DFT results

* low-density amorphous structure of InGaZnO₄ at 5.24 grams per cubic centimetre, O vacancy holding one H (charge 0; as H on metal; the missing O was bonded to 1 In, 1 Ga and 1 Zn; nearest metals Zn at 2.1 Å, Ga at 2.2 Å, In at 2.3 Å, Zn at 2.8 Å and In at 3.0 Å): DFT (r2SCAN) (remark: not checked against measurements; a learned potential made the glass; this form is never the stable one in HSE06) standard deviation of the full EPR spectrum due to In, Ga and H hyperfine splittings 682.8 mT, overall ESR hyperfine broadening from In, Ga and H nuclei (standard deviation σ, single dominant nucleus excluded) 10.5 mT, participation ratio P of the spin distribution (~170-atom cell, whole cell = 1) 0.026